Simulation summary

Task: estimate the PBE result for a neutral vacancy on the zirconium sublattice (V_Zr) in cubic barium zirconate (space group Pm-3m) (supercell size: 40 atoms).
Answer: avg. 1NN radial relaxation around the defect (+ outward, − inward) 0.099 Å and max. displacement of host atoms 0.141 Å

Task: estimate the r2SCAN result for the HfTa2Nb2C5 (010) surface (space group Imm2) (t_film = 4.5 Å).
Answer: specific surface energy 1.82 J/m2

Q: What does PET-OMat-S (machine-learned potential) give for HgPbS2 (space group P4/mmm)?
A: The V/N is 24.5 Å3/atom.

Q: What does PBEsol+D3(BJ) give for a sheet of In2Ga2Se3Te (space group Pm) (1 layer)?
A: The formation energy per atom is -0.31 eV/atom.

Task: estimate the PBEsol result for Hf3Zr3SiC2N3 (space group Cm).
Answer: V/N 13.1 Å3/atom

Q: What does r2SCAN give for the Pd2SiGe (010) surface (space group Pmc21) (t_film = 12.3 Å)?
A: The DOS within ~0.2 eV of EF is 0.412 states/eV per atom.

Task: estimate the PET-OMat-S (machine-learned potential) result for the (110) surface of zinc-blende BP (space group F-43m) (6.4 Å film).
Answer: specific surface energy 1.92 J/m2

Q: What does HSE06@PBE give for Al2AsPO8 (space group I-4)?
A: The calculated largest gap near EF is 6.674 eV and the calculated E_LUMO − E_HOMO is 6.674 eV.